Computed values

## InCl (space group #225), (211) face
r2SCAN+rVV10 results
remark: perhaps lowered by a distortion
γ_surf: 0.2 J m-2

## CsTlCu2O2 (space group Pmmn)
r2SCAN+U results
modulus of rigidity (G): 8 GPa
elastic modulus (E): 21 GPa

## Cs₃Rb₅(SH)₄I₄ (space group #160)
r2SCAN+rVV10 results
B0: 13 GPa

## ZnO (space group #216), temperature: 300, grain: 1000
DFT-HSE06 results
κL along c at 300 K (HSE06, phonon BTE): 59.81 W/(m·K)
lab value: ZnO (P63mc): thermal conductivity = 54 W/(m K) (single crystal, along c, 300 K)

## ZnB₄N₄ (space group #164)
DFT-r2SCAN results
calculated band gap: 0.0 eV

## marcasite-type RuP2 (space group Pnnm)
DFT-r2SCAN results
B0: 200 GPa

## β-CoAl, gap: HSE06, wavelength: 248, period: 100, width: 30, height: 120
Meep, on r2SCAN results
wire-grid extinction ratio (ER) at λ = 248 nm: 35.7 dB
wire-grid polarizer transmittance at 248 nm: 44 %

## Ta₄NbRe₃ (space group #123), (104) face
DFT-PBEsol results
γ_surf: 3.2 J m-2

## Y4ZrRuRhN (space group C2), spin-orbit: if heavy
DFT-r2SCAN results
300 K resistivity of 8-nm-wide square nanowires from r2SCAN, corrected for spin-orbit interaction where applicable: 167.8 uOhm cm

## Mg2VP3N8 (space group R3)
DFT-r2SCAN results
r2SCAN full-QHA average linear CTE at 300 K: 2.0 ppm/°C
r²SCAN fraction of the positive part of CTE(300 K) compensated by modes with γi < 0: 23 %
thermoelastic relaxation strength at 300 K (r2SCAN): 0.86 parts per thousand

## Mn3Co3Ge2As (space group P-62m)
phonons alone in PBEsol, with the spins held in order, at 300 K results
resistivity due to electron-phonon scattering at 300 K: 32.39 uOhm cm
electronic mean free path ℓ (300 K, phonon scattering only): 11.3 nm

## CaAl₂SiS₆ (space group #64)
DFT-r2SCAN results
energy above the lowest-energy combination of other phases: 29 meV atom⁻¹

## AgCuB₂Se₄ (space group #17)
derived from AMSET without the carriers' screening of phonons (r2SCAN's bands fitted to HSE06's, with spin-orbit coupling), and from the phonons' Boltzmann equation (r2SCAN) results
figure of merit zT at 900 K and optimal electron doping, with κl scaled from its 300 K value: 0.93

## NaBeP (space group #129), (001) face
DFT-r2SCAN results
E_vac − E_VBM: 2.1 eV

## Hf3C2O (space group C2/m)
phonons alone in r2SCAN, at 300 K results
r2SCAN electron mean free path at 300 K: 7.2 nm

## delta-WN (space group P-6m2), (0001) surface
DFT-r2SCAN results
electron work function: 6.0 eV
lab value: WN (phase not stated): work function = 5 eV

## Sn₂GeRuS₄ (space group #1), temperature: 300
Boltzmann equation in the hybrid HSE06 results
average lattice thermal conductivity at 300 K (HSE06): 10.0 W/(m·K)
lowest principal lattice thermal conductivity (LTC) at 300 K from an HSE06 phonon BTE calculation: 8.69 W/(m·K)
ratio of maximum to minimum directional lattice thermal conductivity at 300 K from the Boltzmann transport equation with HSE06: 1.27
HSE06-BTE average phonon linewidth normalized by frequency at 300 K: 0.70 %
relative weight of the Wigner coherence term in κ_lat at 300 K (BTE with the HSE06 hybrid functional): 0.00 %

## BiSb (space group R3m)
optB86b-vdW results
net magnetization: 0.0 μB/atom

## K3C4S (space group R-3m)
r2SCAN+rVV10, from the optical spectrum results
plasma frequency of the conduction electrons: 2.35 eV

## K₅Cu₃O₄ (space group #2)
r2SCAN+U results
volume: 21 A^3/atom

## ZrAt₂ (space group #194), temperature: 600, bands: hse06, carriers: electrons, doping: 19
perturbation theory (r2SCAN) results
optical dielectric constant (AMSET input): 12.5

## KBaInH₆ (space group #216)
DFT-HSE06 results
calculated band gap: 2.5 eV

## Bi₂In₂Se₅ (space group #164)
r2SCAN+rVV10 results
volumetric mass density: 7.09 g/cc
energy above the lowest-energy combination of other phases: 59 meV atom⁻¹
E_coh: 3.14 eV per atom
DOS at the Fermi level: 0.16 per eV per atom

## LiCuO2 (space group P21/c)
DFT-HSE06 results
ω_max(Γ) in HSE06 without LO-TO splitting: 679 cm^-1
HSE06-calculated scattering efficiency S of the strongest Raman band above 50 cm⁻¹: 1384.4 10⁻⁹ per cm and steradian
HSE06 Raman efficiency summed over all non-longitudinal modes above 50 cm⁻¹: 6967.6 10⁻⁹ per cm and steradian
fraction of the total integrated Raman intensity in the strongest peak (HSE06): 20 %

## CaNb₂O₆ (space group #12)
r2SCAN+U results
static dielectric constant: 15
lab value: CaNb2O6 (Pbcn): static permittivity = 22.8 (298 K, component 11, at 5-500 kHz)

## stannite-type Cu₂HgGeS₄
DFT-r2SCAN results
volumetric mass density: 5.52 g/cc
energy above the lowest-energy combination of other phases: -1 meV atom⁻¹
E_coh: 3.37 eV per atom
lab value: density = 5.5339 g/cm³ (low-temperature tetragonal, calculated from X-ray cell)

## Y₅Ge₂O₁₂ (space group #12)
DFT-r2SCAN results
B0: 168 GPa

## orthorhombic Ba2SiO4 (space group Pnma)
DD-r2SCANH with spin-orbit coupling results
calculated band gap: 8.0 eV

## BaAgCuSiTe4 (space group P31), temperature: 400
DFT-HSE06 results
κL along c at 400 K (HSE06, phonon BTE): 0.43 W/(m·K)

## orthorhombic CaGeO₃ perovskite, carriers: electrons
PBEsol, with the gap widened to HSE06's results
electronic part of the relative permittivity after widening the bandgap to that of HSE06: 4.1
static dielectric constant with the band gap corrected to the HSE06 value: 21.6

## LiCu₂Sb (space group #139)
DFT-r2SCAN results
charge-current spin polarization Pj (majority spin positive): 0.00 %
lowest intraband plasma frequency over all polarization directions: 3.33 eV
maximum directional plasma frequency ωp,max: 3.67 eV
ρ0λ: 34.1 10⁻¹⁶ Ω m²
minimum ρλ over the transport axes: 29.2 10⁻¹⁶ Ω m²
(ρλ)_max (worst axis): 37.2 10⁻¹⁶ Ω m²

## CuTeCl₅ (space group #5)
r2SCAN+U+rVV10 results
E_form: -0.7 eV per atom